triclinic Ni2PtRuSi8 (P-1), Ni-site Co, 1 in every 6 substituted by PET-OMat-S (machine-learned potential) -> substitution energy -0.35 eV
hexagonal Co5Si3 (P63/mcm), Co-site Cu (8-fold site), 1 in every 20 substituted by PET-OMat-S (machine-learned potential) -> substitution energy 0.90 eV
hexagonal Al5Co2 (P63/mmc), Al-site Ge (next to 10 Al and 3 Co), 1 in every 20 substituted by HSE06 -> substitution energy 0.76 eV
double perovskite BiLuO6Sr2, Lu-site Hf, 1 in every 4 substituted by r²SCAN+D3(BJ) -> substitution energy -0.38 eV